First-principles data

monoclinic AgS₂ (space group C2/m, no. 12) | r2SCAN+rVV10 | electrons per atom (filled shells, Ag 4d) 9.7 | band centre from the valence band top (filled shells, Ag 4d) -4.54 eV | electrons per atom (filled shells, S 3p) 4.4 | band centre from the valence band top (filled shells, S 3p) -3.74 eV
monoclinic Li₇FeN₄ (space group P2₁/m, no. 11) | r²SCAN | electrons per atom (filled shells, Fe 3d) 6.0 | band centre from the Fermi level (filled shells, Fe 3d) -4.64 eV | electrons per atom (filled shells, N 2p) 4.6 | band centre from the Fermi level (filled shells, N 2p) -3.28 eV
tetragonal CeAc₄N₅ (space group I4, no. 79) | r²SCAN | electrons per atom (filled shells, Ce 5d) 1.5 | band centre from the Fermi level (filled shells, Ce 5d) -2.79 eV | electrons per atom (filled shells, Ce 4f) 1.0 | band centre from the Fermi level (filled shells, Ce 4f) -0.70 eV | electrons per atom (filled shells, Ac 6d) 1.3 | band centre from the Fermi level (filled shells, Ac 6d) -2.71 eV
monoclinic HgAs₂ (space group P2₁/c, no. 14) | r2SCAN+rVV10 | electrons per atom (filled shells, Hg 5d) 9.9 | band centre from the valence band top (filled shells, Hg 5d) -7.24 eV | electrons per atom (filled shells, As 4s) 1.8 | band centre from the valence band top (filled shells, As 4s) -10.96 eV | electrons per atom (filled shells, As 4p) 3.6 | band centre from the valence band top (filled shells, As 4p) -3.36 eV
monoclinic BaSn₂Bi (space group Cm, no. 8) | r2SCAN+rVV10 | electrons per atom (filled shells, Bi 6s) 1.9 | band centre from the Fermi level (filled shells, Bi 6s) -10.75 eV | electrons per atom (filled shells, Bi 6p) 3.5 | band centre from the Fermi level (filled shells, Bi 6p) -2.37 eV
tetragonal CuFeTeO₆ (space group P4₂nm, no. 102) | r2SCAN+U | electrons per atom (filled shells, Te 5p) 1.2 | band centre from the valence band top (filled shells, Te 5p) -5.79 eV | electrons per atom (filled shells, O 2p) 5.1 | band centre from the valence band top (filled shells, O 2p) -2.94 eV
orthorhombic BaAgGa₂Ge (space group Imm2, no. 44) | r²SCAN | electrons per atom (filled shells, Ba 5p) 5.9 | band centre from the Fermi level (filled shells, Ba 5p) -13.54 eV | electrons per atom (filled shells, Ag 4d) 9.8 | band centre from the Fermi level (filled shells, Ag 4d) -5.04 eV | electrons per atom (filled shells, Ga 4s) 1.2 | band centre from the Fermi level (filled shells, Ga 4s) -6.35 eV
monoclinic FrBaAsSe₄ (space group P2₁/m, no. 11) | r2SCAN+rVV10 | electrons per atom (filled shells, Ba 5p) 6.0 | band centre from the valence band top (filled shells, Ba 5p) -12.29 eV | electrons per atom (filled shells, As 4s) 1.5 | band centre from the valence band top (filled shells, As 4s) -12.44 eV | electrons per atom (filled shells, As 4p) 2.9 | electrons per atom (filled shells, Se 4p) 4.8
orthorhombic La₂Rh₂CuGe₃ (space group Amm2, no. 38) | r²SCAN | electrons per atom (filled shells, La 5d) 2.1 | band centre from the Fermi level (filled shells, La 5d) -2.54 eV | electrons per atom (filled shells, La 4f) 0.2 | band centre from the Fermi level (filled shells, La 4f) -1.94 eV | electrons per atom (filled shells, Rh 4d) 8.3 | band centre from the Fermi level (filled shells, Rh 4d) -2.97 eV
trigonal Cs₃RbZn₂Cl₈ (space group P3̄m1, no. 164) | r2SCAN+rVV10 | electrons per atom (filled shells, Cs 5p) 6.0 | band centre from the valence band top (filled shells, Cs 5p) -6.22 eV | electrons per atom (filled shells, Rb 4p) 6.0 | band centre from the valence band top (filled shells, Rb 4p) -8.56 eV | electrons per atom (filled shells, Zn 3d) 10 | band centre from the valence band top (filled shells, Zn 3d) -4.58 eV
ZnMnSnO4 (space group P4122) | r2SCAN+U | electrons per atom (filled shells, Sn 5p) 1.0 | band centre from the valence band top (filled shells, Sn 5p) -4.96 eV | electrons per atom (filled shells, O 2p) 5.2 | band centre from the valence band top (filled shells, O 2p) -3.84 eV
tetragonal Mn₄Pd₅Pt₄ (space group I4/m, no. 87) | r²SCAN | electrons per atom (filled shells, Mn 3d) 5.4 | band centre from the Fermi level (filled shells, Mn 3d) -3.07 eV | electrons per atom (filled shells, Pd 4d) 9.4 | band centre from the Fermi level (filled shells, Pd 4d) -2.86 eV | electrons per atom (filled shells, Pt 5d) 9.1 | band centre from the Fermi level (filled shells, Pt 5d) -3.12 eV
tetragonal Sr₂Pd₃InSn₄ (space group P4̄m2, no. 115) | r²SCAN | electrons per atom (filled shells, Sn 5s) 1.5 | band centre from the Fermi level (filled shells, Sn 5s) -7.49 eV | electrons per atom (filled shells, Sn 5p) 3.0 | band centre from the Fermi level (filled shells, Sn 5p) -2.74 eV
tetragonal Sc₄Co₃Au (space group P4/mmm, no. 123) | r²SCAN | electrons per atom (filled shells, Sc 3d) 2.0 | band centre from the Fermi level (filled shells, Sc 3d) -1.88 eV | electrons per atom (filled shells, Co 3d) 7.8 | band centre from the Fermi level (filled shells, Co 3d) -1.99 eV | electrons per atom (filled shells, Au 5d) 9.5 | band centre from the Fermi level (filled shells, Au 5d) -5.59 eV
rhombohedral K₄La₃CeS₈ (space group R3̄m, no. 166) | r2SCAN+rVV10 | electrons per atom (filled shells, Ce 4f) 1.2 | band centre from the valence band top (filled shells, Ce 4f) -0.26 eV | electrons per atom (filled shells, S 3p) 4.8 | band centre from the valence band top (filled shells, S 3p) -2.94 eV
orthorhombic La₂PdGe (space group Amm2, no. 38) | r²SCAN | electrons per atom (filled shells, La 5d) 2.0 | band centre from the Fermi level (filled shells, La 5d) -1.92 eV | electrons per atom (filled shells, La 4f) 0.2 | band centre from the Fermi level (filled shells, La 4f) -1.49 eV | electrons per atom (filled shells, Pd 4d) 9.2 | band centre from the Fermi level (filled shells, Pd 4d) -3.24 eV
monoclinic Ca₅GeBr₁₂ (space group C2/m, no. 12) | r2SCAN+rVV10 | electrons per atom (filled shells, Ge 4s) 2.0 | band centre from the valence band top (filled shells, Ge 4s) -5.87 eV | electrons per atom (filled shells, Ge 4p) 1.6 | electrons per atom (filled shells, Br 4p) 5.6 | band centre from the valence band top (filled shells, Br 4p) -1.94 eV
monoclinic Ag₂HgGeTeSe₃ (space group Cm, no. 8) | r2SCAN+rVV10 | electrons per atom (filled shells, Ge 4p) 2.3 | electrons per atom (filled shells, Te 5s) 1.8 | band centre from the Fermi level (filled shells, Te 5s) -11.46 eV | electrons per atom (filled shells, Te 5p) 4.5 | band centre from the Fermi level (filled shells, Te 5p) -2.78 eV | electrons per atom (filled shells, Se 4p) 4.7
orthorhombic Ca₃Ni₂Zn₉ (space group Immm, no. 71) | r²SCAN | electrons per atom (filled shells, Ni 3d) 9.1 | band centre from the Fermi level (filled shells, Ni 3d) -1.57 eV | electrons per atom (filled shells, Zn 3d) 10 | band centre from the Fermi level (filled shells, Zn 3d) -7.45 eV
orthorhombic Ta₂Al₅Ge₅ (space group Cmcm, no. 63) | r²SCAN | electrons per atom (filled shells, Ta 5d) 4.3 | band centre from the Fermi level (filled shells, Ta 5d) -2.87 eV | electrons per atom (filled shells, Al 3p) 1.8 | band centre from the Fermi level (filled shells, Al 3p) -4.75 eV | electrons per atom (filled shells, Ge 4s) 1.3 | band centre from the Fermi level (filled shells, Ge 4s) -8.84 eV
monoclinic BaVMoO₆ (space group C2, no. 5) | r2SCAN+U | electrons per atom (filled shells, O 2p) 4.9 | band centre from the valence band top (filled shells, O 2p) -3.75 eV
cubic BaSrBiFeO₆ (space group F4̄3m, no. 216) | r2SCAN+U | electrons per atom (filled shells, Fe 3d) 5.6 | band centre from the valence band top (filled shells, Fe 3d) -6.06 eV | electrons per atom (filled shells, O 2p) 5.2 | band centre from the valence band top (filled shells, O 2p) -2.52 eV
Ca4AsNTe (space group Cmcm) | r2SCAN+rVV10 | electrons per atom (filled shells, Te 5s) 1.8 | band centre from the valence band top (filled shells, Te 5s) -11.54 eV | electrons per atom (filled shells, Te 5p) 5.3 | band centre from the valence band top (filled shells, Te 5p) -3.23 eV
monoclinic LiAc₂NpS₆ (space group P2₁/c, no. 14) | r²SCAN | electrons per atom (filled shells, S 3p) 4.6 | band centre from the valence band top (filled shells, S 3p) -1.91 eV